Calculated properties

Task: estimate the vdW-DF2 result for yttrium iron iodide (YFeI) (space group No. 164) (with the lattice vectors of YGaI).
Answer: net moment 0.4 μB/atom

Task: estimate the HSE06 result for magnesium cadmium zinc sulfide (MgCd<sub>6</sub>ZnS<sub>8</sub>) (space group No. 111) (at p = 2 GPa).
Answer: volume 24 Å³/atom

Q: What does BLYP give for NiB2SiO6 (space group R-3)?
A: The largest spin moment on one atom is 1.614 μB.

Q: What does r2SCAN give for Fe2CoPd9 (space group P4/mmm)?
A: The density of states within about 0.4 eV of the Fermi level is 0.772 states/eV per atom, the spin polarisation near the Fermi level is -50.00 % and the largest spin moment on one atom is 3.480 μB.

Q: What does LDA give for MnNi<sub>6</sub>Ga intermetallic (space group No. 123) (uniaxially strained by -2.4% along [001])?
A: The net moment is 0.5 μB/atom.

Q: What does HSE06 give for Al<sub>3</sub>InAs<sub>2</sub>P<sub>2</sub> (space group No. 156) (uniaxially strained by -1.5% along [11-20])?
A: The mean transverse strain is 0.369 %.

As measured, unstrained BN (zincblende, F-43m) has a band gap of 6.4 eV (300 K).
Task: estimate the RS-DDH result for BN (space group No. 216) (strained +3.6% in shear between [110] and [001]).
Answer: calculated band gap 6.2 eV

Task: estimate the PET-OMAD-S (machine-learned potential) result for scheelite-type WSrO<sub>4</sub> (ε<sub>biax</sub> = -2.4% in the (110) plane).
Answer: volume 14 Å³/atom

Task: estimate the DD-PBE0 result for NbAu<sub>3</sub>S<sub>3</sub>Se (space group No. 160).
Answer: calculated band gap 1.2 eV

Task: estimate the r2SCAN result for Co<sub>5</sub>Pt<sub>4</sub> intermetallic (space group No. 139) (remark: doubtful: two programs disagree under PBEsol).
Answer: extinction coefficient at 589 nm 4.519

Task: estimate the r2SCAN result for Ca<sub>7</sub>Sb<sub>3</sub>O<sub>2</sub> (space group No. 139).
Answer: energy of formation -1.8 eV/atom

Task: estimate the SCAN0 result for cesium magnesium cadmium arsenide (CsMg<sub>2</sub>Cd<sub>2</sub>As<sub>3</sub>) (space group No. 47).
Answer: calculated band gap 2.1 eV

Experimentally, unstrained MgO (Fm-3m) has a band gap of 7.8 eV (direct).
Q: What does HSE06 give for magnesium oxide (MgO) (space group No. 160) (with the lattice vectors of ZnO)?
A: The calculated smallest direct gap is 5.281 eV.

Task: estimate the HSE03 result for Co<sub>4</sub>AgAl<sub>5</sub> intermetallic (space group No. 123) (remark: doubtful).
Answer: volume 13 Å³/atom

Q: What does r2SCAN give for Zr<sub>4</sub>NiGa intermetallic (space group No. 124) (at p = 12 GPa)?
A: The change in volume is -8.469 %.

Q: What does vdW-DF-cx give for strontium magnesium tin oxide (SrMgSn<sub>2</sub>O<sub>6</sub>) (space group No. 146) (with the lattice vectors of MgCdSn<sub>2</sub>O<sub>6</sub>)?
A: The mean electron mass is 0.32 m_e.